Crystal & Case & Functional & Remark & Gibbs free energy barrier at 25 °C (largest rise from the reactants or any preceding minimum) [kJ/mol] & per-bond log10 TST rate (rate in s⁻¹) for 1 M etchant at T = 25 °C \\
\hline
the aqueous cleavage of the Zr-O bond of Zr(OH)3-OZr(OH)3 (a cluster model of ZrO2) by water (helped by NH3) & 3 further explicit waters, etchant at 1 mol/L, hydrolysis & LC-ωPBE-D3(BJ)/SMD//B3LYP-D4 & this method missed its lab check; rough, as its top isn't a saddle; the metal has fewer neighbors than in many solids, so may react far more easily than its film; the metal may hold too few waters; ωB97M-V's barriers on metals are below measured ones; forms with a further bridge, which can be much lower, were left out & 47.4 & 4.5 \\
Si–O bond cleavage in Si(OSiH$_3$)$_2$(OH)-OH (a cluster model of SiO$_2$) by F⁻ in aqueous solution & 3 additional explicit H₂O, etchant at 1 mol L⁻¹, associative reaction path & PBE0-D3(BJ)/SMD//B3LYP-D4 & this method missed its lab check & 88.0 & -2.6 \\
Si-O hydrolysis aided by F⁻ (aqueous, SiO$_2$ modeled as the cluster Si(OH)$_2$F-OSi(OH)$_3$) & 3 additional explicit H₂O, etchant at 1 mol L⁻¹, associative reaction path & r²SCAN-D4/SMD//B3LYP-D4 & this method missed its lab check & 61.3 & 2.1 \\
Si–C cleavage reaction of Si(CH$_2$SiH$_3$)$_2$(OH)-CH$_2$SiH$_3$ (a cluster modeling SiC or SiCO) with HF in water & 3 extra explicit H2O, [etchant] = 1 M, dissociative mechanism & ωB97M-V/C-PCM//B3LYP-D4 & this method missed its lab check & 154.6 & -14.3 \\
the aqueous cleavage of the In-Sb bond of InCl2(H2O)-SbH2 (a cluster model of InSb) by OH⁻ & 3 further explicit waters, etchant at 1 mol/L, hydrolysis & LC-ωPBE-D3(BJ)/SMD//B3LYP-D4 & this method missed its lab check; the metal has fewer neighbors than in many solids, so may react far more easily than its film; the metal may hold too few waters; ωB97M-V's barriers on metals are below measured ones & 120.6 & -8.3 \\
OH⁻-induced Si–H bond rupture in Si(SiH$_3$)$_3$-H (a molecular model of silicon) in aqueous media & 3 additional explicit H₂O, etchant at 1 mol L⁻¹, associative reaction path & LC-ωPBE-D3(BJ)/SMD//B3LYP-D4 & this method missed its lab check & 79.0 & -1.1 \\
Si-O bond-breaking step in wet etching of low-k OSG (modeled by the Si(CH$_3$)$_2$(OH)-OH cluster) by aqueous F⁻ & 3 additional explicit H₂O, etchant at 1 mol L⁻¹, associative reaction path & PBE0-D3(BJ)/SMD//B3LYP-D4 & this method missed its lab check & 96.7 & -4.1 \\
the aqueous cleavage of the Si-N bond of Si(NH2)3-NHSi(OH)3 (a cluster model of silicon nitride) by F⁻ & 3 further explicit waters, etchant at 1 mol/L, associative path & LC-ωPBE-D3(BJ)/SMD//B3LYP-D4 & this method missed its lab check; ωB97M-V's Si-N barriers are far below those from measured etch rates & 57.5 & 2.7 \\